Computed values

Task: estimate the r²SCAN+rVV10 result for germanium triphosphide (R-3m, rhombohedral).
Answer: modulus of elasticity in shear 41 GPa and Young's modulus E 99 GPa

Task: estimate the r²SCAN result for Rb2CaCdF6 (P4/mcc).
Answer: modulus of elasticity in shear 22 GPa and Young's modulus E 58 GPa

Task: estimate the r²SCAN result for YIr3B (Pc).
Answer: modulus of elasticity in shear 95 GPa and Young's modulus E 251 GPa

Task: estimate the r²SCAN result for InAlP2 (Cm).
Answer: modulus of elasticity in shear 41 GPa and Young's modulus E 105 GPa

Task: estimate the r²SCAN result for Rh3PbO6 (Cmcm, orthorhombic).
Answer: modulus of elasticity in shear 42 GPa and Young's modulus E 111 GPa

Q: What does r²SCAN give for Fe3(BO3)2 (Pnnm)?
A: The modulus of elasticity in shear is 45 GPa and the Young's modulus E is 123 GPa.

Q: What does r²SCAN give for AgCu5Ba4 (Amm2, orthorhombic)?
A: The modulus of elasticity in shear is 12 GPa and the Young's modulus E is 29 GPa.

Q: What does r²SCAN give for Nb4O (I4/mmm, tetragonal)?
A: The modulus of elasticity in shear is 75 GPa and the Young's modulus E is 201 GPa.

Q: What does r²SCAN give for Mg2OSe (Pmmn, orthorhombic)?
A: The modulus of elasticity in shear is 55 GPa and the Young's modulus E is 138 GPa.

Q: What does r²SCAN give for GeAs2O5 (P21, monoclinic)?
A: The modulus of elasticity in shear is 7 GPa and the Young's modulus E is 18 GPa.

Task: estimate the r²SCAN result for Co3MnB4 (Pm, monoclinic).
Answer: modulus of elasticity in shear 143 GPa and Young's modulus E 364 GPa

Q: What does r²SCAN+rVV10 give for 2H-niobium ditelluride?
A: The modulus of elasticity in shear is 22 GPa and the Young's modulus E is 53 GPa.

Task: estimate the GGA-PBEsol result for ZrTi4N5 (I4/m).
Answer: modulus of elasticity in shear 181 GPa and Young's modulus E 448 GPa

Q: What does r²SCAN give for AgPSe (Pnma)?
A: The modulus of elasticity in shear is 14 GPa and the Young's modulus E is 37 GPa.

Q: What does r²SCAN give for RbHf2N3 (P-3m1)?
A: The modulus of elasticity in shear is 85 GPa and the Young's modulus E is 212 GPa.

Task: estimate the r²SCAN result for Be7C2N2 (Fd-3m, cubic).
Answer: modulus of elasticity in shear 227 GPa and Young's modulus E 504 GPa

Q: What does r²SCAN+rVV10 give for LiAuSc6I12 (R-3)?
A: The modulus of elasticity in shear is 18 GPa and the Young's modulus E is 44 GPa.

Task: estimate the r²SCAN result for TaIrSrBaO6 (F-43m, cubic).
Answer: modulus of elasticity in shear 91.6 GPa and Young's modulus E 237 GPa

Task: estimate the r²SCAN result for Sc2HfCO2 (P63/mmc).
Answer: modulus of elasticity in shear 138 GPa and Young's modulus E 334 GPa

Q: What does r²SCAN give for Pb8Cr7OsO32 (P1)?
A: The modulus of elasticity in shear is 21 GPa and the Young's modulus E is 56 GPa.

Task: estimate the r²SCAN+rVV10 result for SrK2B3CN2 (C2, monoclinic).
Answer: modulus of elasticity in shear 26 GPa and Young's modulus E 65 GPa

Q: What does r²SCAN+rVV10 give for CdSnAsP (I212121)?
A: The modulus of elasticity in shear is 28 GPa and the Young's modulus E is 73 GPa.

Q: What does r²SCAN+rVV10 give for Na4Si3B3O12Br (P-43n, cubic)?
A: The modulus of elasticity in shear is 48 GPa and the Young's modulus E is 124 GPa.

Task: estimate the r²SCAN result for Pt3U (P63/mmc, hexagonal).
Answer: modulus of elasticity in shear 43 GPa and Young's modulus E 120 GPa

Task: estimate the r²SCAN result for AlTi5GeSi8 (P-1, triclinic).
Answer: modulus of elasticity in shear 109 GPa and Young's modulus E 261 GPa

Task: estimate the r²SCAN+rVV10 result for ordered Cs0.5Rb0.5CO2 (P21/c, monoclinic).
Answer: modulus of elasticity in shear 10 GPa and Young's modulus E 26 GPa

Q: What does r²SCAN+rVV10 give for CdPb2S3 (P-3m1, trigonal)?
A: The modulus of elasticity in shear is 27 GPa and the Young's modulus E is 73 GPa.

Task: estimate the GGA-PBEsol result for sodium orthoantimonate (P2/c, monoclinic).
Answer: modulus of elasticity in shear 46 GPa and Young's modulus E 114 GPa

Q: What does GGA-PBEsol give for Al3Cr2SiC (Fd-3m, cubic)?
A: The modulus of elasticity in shear is 32 GPa and the Young's modulus E is 89 GPa.

Task: estimate the r²SCAN result for Os3Y2Si5 (Pnnm, orthorhombic).
Answer: modulus of elasticity in shear 104 GPa and Young's modulus E 261 GPa

Measurements on Dy2O3 (Ia-3) find a Young's modulus of 170.5 GPa (ceramic, pore-free). Measurements on Dy2O3 (Mn2O3 type, Ia-3) find a shear modulus of 64.4 GPa (polycrystal, 298 K, resonance).
Q: What does r²SCAN give for dysprosium oxide (R-3m, rhombohedral)?
A: The modulus of elasticity in shear is 44 GPa and the Young's modulus E is 120 GPa.

Q: What does r²SCAN give for Mn3Ir3Pd2 (P4mm)?
A: The modulus of elasticity in shear is 108 GPa and the Young's modulus E is 273 GPa.